First-principles data

| Crystal | Space group | Case | Method | Remark | Electron affinity (EA) [eV] |
|---|---|---|---|---|---|
| ordered PbS₀.₅Se₀.₅ | I4₁/amd, no. 141 | (110) facet, film 8.5 angstroms in thickness | HSE06 hybrid DFT | - | 3.15 |
| Sr₄PbSe₅ | I4/m, no. 87 | (100) facet, film 14.7 angstroms in thickness | DFT (PBEsol) | - | 2.38 |
| ordered Cd₀.₆Hg₀.₄Se₀.₂Te₀.₈ | R3m, no. 160 | (11-20) facet, film 9.1 angstroms in thickness | r2SCAN+D3(BJ)-ATM | - | 4.02 |
| ordered Sn₀.₅Ge₀.₅ | P6₃/mmc, no. 194 | (10-11) facet, H-capped slab of thickness 10.9 Å | optB88-vdW | - | 3.79 |
| ordered Mg₀.₂Hg₀.₈Se₀.₂Te₀.₈ | Imm2, no. 44 | (010) facet, film 9.1 angstroms in thickness | DFT (PBEsol) | - | 4.43 |
| BaFeO₆I | P312, no. 149 | (11-20) facet, film 5.2 angstroms in thickness | r2SCAN meta-GGA | not the ground state | 5.33 |
| PbMn₂Cl₆ | P-31m, no. 162 | (11-20) facet, film 12.9 angstroms in thickness | r2SCAN+rVV10 | - | 3.63 |
| BiTe₂Br₄ | P-1, no. 2 | isolated sheet, 2-layer-thick film | HISS+SOC | - | 5.73 |